Calculated properties

With MS1, we obtain for V3Cr3Ge2 [R32] (remark: doubtful: it includes the strain energy of another functional's geometry) a formation energy of -0.24 eV/atom.
Calculations on ordered Hf0.5Ti0.5VN2 [Pmm2] ([001] axis strained uniaxially by -1.6%) with PET-OMat-S (machine-learned potential) yield an energy relative to the unstrained cell of 2.819 meV/atom and a uniaxial stress, positive in tension of -5.613 GPa.
Calculations on Al3As2Se [P-3m1] with PBEsol yield a volume of 18.5 Å³/atom.
With HSE03, we obtain for cubic Laves phase UIr2 a calculated band gap of 0.00 eV. As measured, UIr2 (Fd-3m) has a band gap of 0 eV (a metal, no gap).
Calculations on Zr2PtSiGe [I4/m] with HSE06 yield a formation energy of -1.06 eV/atom.
With GAM, we obtain for Ag4TeSeS6 [P1] a median energy of the optical transitions of 4.877 eV.
Calculations on Ru4CoAl5 [P4/mmm] with rMS-RPBEl yield a density of states within about 0.2 eV of the Fermi level of 0.669 states/eV per atom.
With r²SCAN+rVV10, we obtain for IrMo4Al5 [P4/mmm] a volume of 14.9 Å³/atom.
Calculations on Ti3Rh6SnGe2 [Immm] with MACE-MPA-0 (machine-learned potential) yield a formation energy of -0.76 eV/atom.
Calculations on C4H6As10 [P21/c] with r²SCAN+D3(BJ) yield a mean distance from the As site to its first shell of neighbours of 1.889 Å.
With vdW-DF-cx, we obtain for MnSn6 [Cmcm] (remark: doubtful: it includes the strain energy of another functional's geometry) a formation energy of 0.13 eV/atom.
Calculations on ScHSSe [Cmc21] (biaxially strained by +2% in the (010) plane) with LDA (remark: doubtful) yield a hole mass (harmonic mean over directions) of 0.491 m_e.
Calculations on Sr3Cu2Zn2Sb4 [P-3m1] with PBEsol yield an elastic constant C44 of 3.20 GPa and a Poisson's ratio (Hill average) of 0.371.
With MACE-MPA-0 (machine-learned potential), we obtain for In4Al2NSb5 [Pm] a lowest optical phonon at the zone centre (negative if imaginary) of 33.58 cm⁻¹.
Calculations on InGaS2 [P3m1] with TASK yield a hole mass (harmonic mean over directions) of 0.605 m_e.
Calculations on C12H12S4 [C2/m] (at 4.5 GPa) with HSE06+D3 yield a density of 1.857 g/cm³, a mean distance to the nearest neighbour of 1.220 Å and a mean distance from the S site to its first shell of neighbours of 1.696 Å.
With rev-vdW-DF2, we obtain for ordered Zn0.25Hg0.75P2 [C2/m] (biaxially strained by +1.5% in the (100) plane) (remark: doubtful: a label or description may not fit the structure that was computed) a density of states within about 0.4 eV of the Fermi level of 0.181 states/eV per atom.
Calculations on MnCo3Pt2Ni2 [P-4m2] (at 16 GPa) with PBEsol yield a density of states within about 0.2 eV of the Fermi level of 1.184 states/eV per atom, a spin polarisation near the Fermi level of -5.68 % and a largest spin moment on one atom of 2.818 μB.
With TPSS, we obtain for Mg6MnAs2 [P-62m] (+1.5% axial strain along [0001] at fixed cross-section) a density of states within about 0.2 eV of the Fermi level of 0.545 states/eV per atom, a spin polarisation near the Fermi level of -57.86 % and a largest spin moment on one atom of 3.613 μB.
Calculations on ScNi2Ga7 [I4/mmm] with SevenNet-0 (machine-learned potential) (remark: without LO-TO splitting) yield a highest zone-center phonon frequency of 234 cm-1.
With TPSSh, we obtain for SnSc4Te7 [P-3m1] a calculated band gap of 0.68 eV.
Calculations on InAl2B2Sb4P [Imm2] with r²SCAN (remark: doubtful) yield a mean electron effective mass of 0.20 m_e.
Calculations on Pd6Si [P4/mmm] (at 6 GPa) with r²SCAN yield a volume of 14.6 Å³/atom.
Calculations on NbVO5 [Cc] (+3% axial strain along [010] at fixed cross-section) with LAK yield a hole mass (harmonic mean over directions) of 2.494 m_e.